Crystal  Symmetry  Case  Functional  Remark  Result
ordered Hg$_{0.5}$Zn$_{0.5}$Te  P$\bar{4}$m2  (110) plane strained biaxially by +3%  Stillinger-Weber (force field)  without LO-TO splitting  highest zone-center phonon 257 cm⁻¹
SnGeSi2O8  Imm2  at 10 GPa  rigid-ion Morse (force field)  -  volume 9 Å³ per atom
C1 Hf1 Se1 Zr1  R3m  -  SevenNet-0 (machine-learned potential)  -  shear modulus (Hill average) 71.90 GPa; Young's modulus (Hill average) 185.0 GPa; elastic constant C11 235.5 GPa; elastic constant C12 72.29 GPa; elastic constant C13 100.5 GPa; elastic constant C33 300.5 GPa
Ag1 In1 O2  P4/mmm  -  PBEsol+D3  -  density of states within about 0.2 eV of the Fermi level 0.219 states/eV per atom; mean Fermi velocity 8.554 10⁵ m/s